Simulation summary

formula & symmetry & system & observed & functional & remark & result \\
\hline
rubidium potassium tantalum oxide Rb₂KTaO₈ & #121 & - & - & r2SCAN & - & atomic volume 16.1 Å³/atom \\
aluminum indium nitride Al₂InN₃ & #36 & (001) in-plane biaxial strain of -1.5% & - & PBE & without LO-TO splitting & ω_max(Γ) 727 cm⁻¹ \\
bismuth chromium cobalt oxide Bi₂CrCoO₆ & #99 & - & - & PBE & - & density of electronic states g(E) within roughly 0.2 eV on either side of the Fermi level 0.276 states/eV per atom; spin polarization around the Fermi energy 80.15 %; highest spin moment of any atom 2.101 μ_B \\
scandium aluminum phosphide ScAlP₂ & #156 & - & - & PET-OMat-S (machine-learned potential) & - & C44 8.83 GPa; νH 0.396; aggregate compressional wave velocity VP 6.070 km s⁻¹; vt (polycrystal) 2.519 km s⁻¹; Debye temperature (elastic) 296.2 K \\
lanthanum titanium iron oxide La₂TiFeO₆ & #148 & (0001) in-plane biaxial strain of +2% & - & PBEsol & - & unit-cell parameter a 5.711 Å; c-axis lattice parameter 12.99 Å; ρ_calc 6.481 g/cm3; mean NN distance 2.068 Å; shortest center-to-vertex distance in the Ti coordination polyhedron 1.970 Å; d_max from Ti to its first coordination shell 1.970 Å \\
calcium iodide (CaI₂) & #58 & - & CaI2 (P-3m1): refractive index 1.8 (at 410 nm) & LDA & - & average electronic part of the relative permittivity 4.044; orientationally averaged refractive index in the long-wavelength limit 2.011 \\
LaIn₂BO₆ & #155 & - & - & HSE06 & - & calculated electronic band gap 2.00 eV \\
strontium scandium niobium oxide SrSc₂NbO₆ & #155 & at p = 3 GPa & - & PBEsol & - & calculated electronic band gap 0.00 eV \\
RbAu4Cd6 & P-6m2 & - & - & PET-OMat-S (machine-learned potential) & - & atomic volume 23.9 Å³/atom \\
Fe₇Pt₈Ni intermetallic & #65 & (001) in-plane biaxial strain of -1% & - & PBEsol & - & atomic volume 13.2 Å³/atom \\
GeSb2Te4 & R3m & +1.5% biaxial strain in the (0001) plane & unstrained GeSb2Te4 (stable, layered, R-3m): density 6.467 g/cm³ (calculated from lattice parameters) & rev-vdW-DF2 & - & unit-cell parameter a 4.343 Å; c-axis lattice parameter 40.61 Å; ρ_calc 6.206 g/cm3; mean NN distance 3.007 Å; shortest center-to-vertex distance in the Sb coordination polyhedron 3.026 Å; d_max from Sb to its first coordination shell 3.221 Å \\
CsCl-type YZn & - & - & - & LDA & - & density of electronic states g(E) within roughly 0.2 eV on either side of the Fermi level 1.180 states/eV per atom; mean magnitude of the group velocity on the Fermi surface 2.741 10⁵ m/s \\
calcium hafnium tin oxide Ca₂HfSnO₆ & #25 & - & - & PBEsol & doubtful & mh* (harmonic average over directions) 1.605 m_e \\
ordered Hf₀.₅Zr₀.₅WMo & #44 & - & - & LDA & - & atomic volume 17.5 Å³/atom \\
Zr2CSi & Pmc21 & - & - & PBEsol & - & enthalpy of formation -0.54 eV/atom \\
2H-YCuO₂ & - & - & - & GW (G0W0@PBE) & - & calculated Eg^dir 3.768 eV \\
Cd2As2O7 & C2/m & on the lattice of Cu2As2O7 & - & PBEsol & - & mean NN distance 1.738 Å; average of the 4 shortest interatomic distances from the Cd site 2.083 Å \\
ordered Sn₀.₂₅Ge₀.₂₅Si₀.₅O₂ & #10 & under uniaxial strain of +3% in the [010] direction & - & HSE06@PBE & - & calculated electronic band gap 3.79 eV \\
AlGa3O6 & R3 & -1.6% biaxial strain in the (10-10) plane & - & PBEsol & - & atomic volume 9.2 Å³/atom \\
VW₃S₄Se₄ & #156 & with the lattice vectors of TaW₃S₄Se₄ & - & PBE & - & net magnetic moment μ 0.06 Bohr magnetons per atom \\
K2TaSbO6 & Fm-3m & - & - & PET-OMAD-S (machine-learned potential) & - & atomic volume 12.6 Å³/atom \\
ordered Sr₀.₅Ca₀.₅Zr₀.₅Ti₀.₅O₃ & #82 & +2% [100] uniaxial strain, lateral dimensions fixed & - & LDA & - & calculated Eg^dir 2.819 eV \\
rock-salt titanium carbide & #225 & - & - & PBE & - & density of electronic states g(E) within roughly 0.2 eV on either side of the Fermi level 0.150 states/eV per atom; intraband plasma frequency ωp (isotropic average) 3.603 eV; (ρλ)_avg over directions 23.30 10⁻¹⁶ Ω m²; mean magnitude of the group velocity on the Fermi surface 5.673 10⁵ m/s \\
MoSeTe & - & 2D slab & - & LAK & doubtful & EA 4.42 eV \\
aluminum niobate (AlNbO₄) & #115 & at p = 5 GPa & - & PBEsol & - & atomic volume 9.5 Å³/atom \\
BaPbTi2O6 & Amm2 & - & - & PBEsol & - & unit-cell parameter a 7.850 Å; unit cell dimension b 5.635 Å; c-axis lattice parameter 5.692 Å; ρ_calc 7.074 g/cm3; mean NN distance 2.031 Å; shortest center-to-vertex distance in the Ti coordination polyhedron 1.856 Å \\
Co₃NiGeSi₃ & #146 & (0001) in-plane biaxial strain of -2% & - & GFN1-xTB (tight binding) & - & strain energy per atom 6.518 meV atom⁻¹; mean biaxial stress (tension positive) -4.497 GPa \\
PtTe2 & - & sheet & - & LDA & - & mh* (harmonic average over directions) 0.463 m_e; mean 2D Young's modulus 64.35 N/m \\
ordered Ba₀.₅Ca₀.₅TiO₃ & #44 & (100) in-plane biaxial strain of +2% & - & PBEsol & - & electron effective mass m* 0.91 m_e \\
BaSrFeBiO₆ & #216 & - & - & PBEsol & not the ground state & highest spin moment of any atom 2.307 μ_B \\
alpha-tungsten(VI) oxide & #129 & - & WO3 (P21/c): bulk modulus 27 GPa & PBEsol & - & B0 187 GPa \\
ScZnTlC2 & P-4m2 & - & - & MACE-MPA-0 (machine-learned potential) & - & enthalpy of formation 0.66 eV/atom \\